{"formula": "gas-phase reaction [Al(OtBu)3]2 → 2 Al(OtBu)3", "xc": "a collision-limit estimate on ωB97M(2)//PBE0-D3(BJ)", "remark": "not checked against measurements", "upper-bound log10 k(p→∞) at 200 °C, with k in s⁻¹": -8.5, "upper-bound log10 k(p→∞) at 300 °C, with k in s⁻¹": -3.4, "upper-bound log10 k(p→∞) at 400 °C, with k in s⁻¹": 0.2}
{"formula": "gas-phase reaction AlBr2 → AlBr + Br", "xc": "a collision-limit estimate on CCSD(T)//PBE0-D3(BJ)", "remark": "not checked against measurements", "upper-bound log10 k(p→∞) at 200 °C, with k in s⁻¹": -9.6, "upper-bound log10 k(p→∞) at 300 °C, with k in s⁻¹": -5.3, "upper-bound log10 k(p→∞) at 400 °C, with k in s⁻¹": -2.3}
{"formula": "the gas-phase reaction AlHBr2 → AlHBr + Br", "xc": "a collision-limit estimate on ωB97M(2)//PBE0-D3(BJ)", "remark": "not checked against measurements", "upper-bound log10 k(p→∞) at 200 °C, with k in s⁻¹": -29.9, "upper-bound log10 k(p→∞) at 300 °C, with k in s⁻¹": -21.7, "upper-bound log10 k(p→∞) at 400 °C, with k in s⁻¹": -16.0}
{"formula": "gas-phase reaction SnCl2(OMe2) → SnCl2 + Me2O", "xc": "a collision-limit estimate on r²SCAN-D4//PBE0-D3(BJ)", "remark": "not checked against measurements", "upper-bound log10 k(p→∞) at 200 °C, with k in s⁻¹": 9.8, "upper-bound log10 k(p→∞) at 300 °C, with k in s⁻¹": 11.1, "upper-bound log10 k(p→∞) at 400 °C, with k in s⁻¹": 12.1}
{"formula": "gas-phase reaction [Zr(SiH3)4]2 → 2 Zr(SiH3)4", "xc": "a collision-limit estimate on CCSD(T)//PBE0-D3(BJ)", "remark": "not checked against measurements; a species has a lower, rearranged form", "upper-bound log10 k(p→∞) at 200 °C, with k in s⁻¹": -24.0, "upper-bound log10 k(p→∞) at 300 °C, with k in s⁻¹": -15.5, "upper-bound log10 k(p→∞) at 400 °C, with k in s⁻¹": -9.6}
{"formula": "gas-phase reaction SnF4(AsH3) → SnF4 + AsH3", "xc": "a collision-limit estimate on PBE0-D3(BJ)", "remark": "not checked against measurements; at the collision or kT/h limit", "upper-bound log10 k(p→∞) at 400 °C, with k in s⁻¹": 13.1}
{"formula": "gas-phase reaction Ba(dmap)2 → Ba(dmap) + dmap", "case": "dmap: 1-dimethylamino-2-propoxo", "xc": "a collision-limit estimate on CCSD(T)//PBE0-D3(BJ)", "remark": "not checked against measurements", "upper-bound log10 k(p→∞) at 200 °C, with k in s⁻¹": -27.4, "upper-bound log10 k(p→∞) at 300 °C, with k in s⁻¹": -18.9, "upper-bound log10 k(p→∞) at 400 °C, with k in s⁻¹": -12.9}
{"formula": "gas-phase reaction Al(CH2tBu)Cl2 → AlCl2 + CH2tBu", "xc": "a collision-limit estimate on CCSD(T)//PBE0-D3(BJ)", "remark": "not checked against measurements", "upper-bound log10 k(p→∞) at 200 °C, with k in s⁻¹": -17.2, "upper-bound log10 k(p→∞) at 300 °C, with k in s⁻¹": -10.7, "upper-bound log10 k(p→∞) at 400 °C, with k in s⁻¹": -6.2}